Computed values

crystal; case; theory; remark; van der Waals footprint of the molecules as a fraction of the surface area; diameter of the widest gap between adsorbed molecules [Å]; average layer height above the surface, taken at the molecules' uppermost atoms [Å]
methyl-functionalized amorphous SiO2 (model of SiOCH) with 2.8 Si-CH3/nm² and 1.4 OH/nm²; full inhibitor layer of (dimethylamino)dimethyl(octyl)silane (bound by SiMe2(nOct)(NMe2) + H* → SiC10H23* + C2H7N), A = 1.45 nm², θ = 0.7 molecules nm⁻²; r2SCAN+rVV10; "one more molecule would fit; one patch of a glass that a learned potential made; the slab may have a lower form"; 0.48; 5.4; 3.3